Simulation summary

C$_3$NTi$_4$ (11$\bar{2}$0) surface (space group R$\bar{3}$m), 6.0 Å film
functional: BLYP
remark: doubtful: it includes the strain energy of another functional's geometry
surface energy σ: 3.00 J/m²

CdSSeZn (11$\bar{2}$0) surface (space group P3m1), 6.1 Å film
functional: DFT-PBE
surface energy σ: 0.22 J/m²

tetragonal Pt$_2$Si (101) surface, 13.1 Å film
functional: rev-vdW-DF2
surface energy σ: 1.64 J/m²

Nb2AsP (space group Imm2), (010) surface, 3.4 Å film
functional: DFT (LDA)
remark: doubtful: it includes the strain energy of another functional's geometry
surface energy σ: 2.24 J/m²

Ti2CoNiSi2 (space group Pmn21), (100) surface, 3.7 Å film
functional: MACE-MPA-0 (machine-learned potential)
surface energy σ: 2.31 J/m²

Co$_2$Ge$_2$La (100) surface (space group I4/mmm), 8.0 Å film
functional: DFT-r2SCAN
surface energy σ: 1.44 J/m²

Cu$_3$Se$_2$ (100) surface (space group P$\bar{4}$2$_1$m), 12.5 Å film
functional: rVV10
remark: doubtful: it includes the strain energy of another functional's geometry
surface energy σ: 1.09 J/m²

hcp Ag (0001) surface (space group P6$_3$/mmc), 11.8 Å film
functional: DFT-r2SCAN
surface energy σ: 0.88 J/m²
observed: Ag (Fm-3m): mean surface energy = 1.14 J/m²

wurtzite MgTe (11$\bar{2}$0) surface, 11.4 Å film
functional: DFT-r2SCAN
remark: doubtful: it includes the strain energy of another functional's geometry
surface energy σ: 0.36 J/m²

Pb$_2$Rh (101) surface (space group I4/mcm), 6.7 Å film
functional: DFT-PBEsol
remark: doubtful: it includes the strain energy of another functional's geometry
surface energy σ: 0.75 J/m²

AlNi (001) surface (space group P2$_1$3), 11.6 Å film
functional: EAM (force field)
surface energy σ: 1.82 J/m²

Hg$_5$SeTe$_4$ (010) surface (space group Cm), 4.6 Å film
functional: MACE-MPA-0 (machine-learned potential)
surface energy σ: 0.07 J/m²

BiSb (11$\bar{2}$0) surface (space group R3m), 8.9 Å film
functional: rSCAN
remark: doubtful: it includes the strain energy of another functional's geometry
surface energy σ: 0.28 J/m²

tetragonal YOCl (space group P4/nmm), (100) surface, 3.9 Å film
functional: DFT-PBEsol
surface energy σ: 0.53 J/m²

ZrTiSi2 (space group P21/m), (010) surface, 7.4 Å film
functional: PET-MAD-S 1.6 (machine-learned potential)
surface energy σ: 1.98 J/m²

VN (space group P63/mmc), (10-10) surface, 4.8 Å film
functional: RPBE
surface energy σ: 1.98 J/m²

NiHgAl4 (space group R-3m), (11-20) surface, 8.3 Å film
functional: DFT-PBEsol
surface energy σ: 1.29 J/m²

CaCuP (11$\bar{2}$0) surface (space group P6$_3$/mmc), 6.0 Å film
functional: DFT-r2SCAN
remark: doubtful: it includes the strain energy of another functional's geometry
surface energy σ: 1.29 J/m²

HfO$_4$Si (110) surface (space group F$\bar{4}$3m), 11.7 Å film
functional: SevenNet-l3i5 (machine-learned potential)
surface energy σ: 1.47 J/m²

CoRu (001) surface (space group Cmcm), 11.7 Å film
functional: DFT (LDA)
remark: doubtful: it includes the strain energy of another functional's geometry
surface energy σ: 3.55 J/m²

HfMoN$_2$ (11$\bar{2}$0) surface (space group P$\bar{6}$m2), 7.2 Å film
functional: DFT-PBEsol
surface energy σ: 1.39 J/m²

TiCoBi (space group F-43m), (110) surface, 8.4 Å film
functional: DFT-PBEsol
surface energy σ: 1.60 J/m²

B$_2$CoNi (010) surface (space group Pmc2$_1$), 11.7 Å film
functional: DFT-PBE
surface energy σ: 2.25 J/m²

Al$_2$CoNi (100) surface (space group I4/mmm), 8.1 Å film
functional: PET-OMat-S (machine-learned potential)
surface energy σ: 1.75 J/m²